According to MACE-MPA-0+D3(BJ) (machine-learned potential), GaAlO3 [R3c] has an energy relative to the R32 order with 71% unlike pairs of -7.959 meV/atom.
At the RPBE level, YGaO₃ [R32, no. 155] (57% unlike-species pairs, R32 ordering) (remark: doubtful: it includes the strain energy of another functional's geometry) shows an energy relative to the R32 order with 71% unlike pairs of -1.229 meV/atom.